Computed values

crystal; symmetry; functional; remark; bulk modulus [GPa]
Cr3AlN2; P63/mmc; SevenNet-l3i5 (machine-learned potential); -; 111
Ti2Ni4CdGa; P4/mmm; PET-OMat-S (machine-learned potential); -; 142
Pb2Sn2MgTe5; R3m; PET-OMat-S (machine-learned potential); -; 39
LaAgIn5; P4/mmm; HSE; -; 53
WMoIr2Co4; Amm2; r²SCAN; -; 278
YHfTaO6; P-31c; r²SCAN; -; 164
TiRhCoGa; F-43m; SevenNet-0 (machine-learned potential); not the ground state; 175
Au3InSn2; P6/mmm; GGA-PBEsol; -; 75
YGa12; Fm-3m; PET-MAD-S 1.6 (machine-learned potential); -; 57
KInI3; R-3; GGA-PBEsol; -; 14
Mn6GaSn; P4/mmm; MACE-MPA-0 (machine-learned potential); not the ground state; 97
B6P5As; Cm; PET-MAD-S 1.6 (machine-learned potential); -; 165